Simulation summary

Crystal	Case	Functional	Remark	Initial-state O 1s binding-energy shift (relative to its element's mean in the defect-free film) [eV]	Initial-state O 1s binding-energy shift (relative to the same atom without the defect) [eV]
low-density a-InGaZnO4 model with ρ = 5.24 g·cm⁻³	O atom (bonded to 3 In; 4.00 Å from the defect) at interstitial H (charge +1; as a hydroxyl; nearest metals Ga at 2.5 Å, Zn at 2.5 Å, Zn at 2.9 Å, In at 3.1 Å and In at 3.4 Å)	r2SCAN	not checked against measurements; a learned potential made the glass; without the cell's charged background, about 0.2 eV higher per unit of positive charge; with the core hole its sign may differ	-0.50	-0.01